Computed values

Calculations on B at the Ge position (site 2 of 2) in ordered Sn0.25Ge0.75O2 (No. 5) (1 out of 6) with MVS yield a net spin magnetic moment per cell of 1.002 Bohr magnetons and a max. atomic spin moment ms of 0.361 Bohr magnetons. Calculations on a neutral missing Sc atom in CrZnScO4 (No. 74) (calculated in a cell of 28 atoms) with PBEsol+SOC yield a calculated max. energy gap near EF of 0.971 eV and a calculated highest occupied to lowest unoccupied eigenvalue gap of 0.000 eV. Calculations on the (110) face of AlAg4Sc5 (No. 123) (film 7.2 angstroms in thickness) with HSE06 hybrid DFT yield a calculated electronic band gap of 0.0 eV. With HSE06 hybrid DFT, we obtain for a (110) film of SrCaMgP2 (about 8 Å thick (on the ordered crystal's own axes), with Ba for the outermost Ca) a calculated direct band gap of 1.217 eV. Calculations on the (001) face of GaHg2CsSe4 (No. 23) (film 4.6 angstroms in thickness) with DFT (PBEsol) yield an electron affinity χ of 3.3 eV. With TM, we obtain for Ag substituting for Zn (next to 4 Al, 4 Ta and 4 Zn) in Ta2Zn3Al3 (Pmmm) (1 in 12) (remark: doubtful: it includes the strain energy of another functional's geometry) a substitutional energy of 0.3 eV. With HSE06 hybrid DFT, we obtain for a (100) film of WRh2Cu (about 8 Å thick ({110} on the underlying tetragonal axes)) a WF of 4.8 eV. With BLYP+D3, we obtain for the (100) surface of AgCuS (Pnma) (11.9 Å film) an electron affinity χ of 2.6 eV. With DFT-LDA, we obtain for AgCs3O (No. 194) a calculated electronic band gap of 1.4 eV. With r2SCAN meta-GGA, we obtain for the (110) face of RuCs2Cl6 (No. 225) (film 3.6 angstroms in thickness) a magnetization M of 0.2 μ_B/atom. Calculations on ordered HfS0.2Se1.8 (No. 8) with OFR2 yield a hole effective mass mh* harmonically averaged over directions of 0.582 mₑ. With DFT (PBEsol), we obtain for Fe substituting for Co in WMoIr3Co3 (P-6m2) (1 in 9) a substitutional energy of 0.0 eV.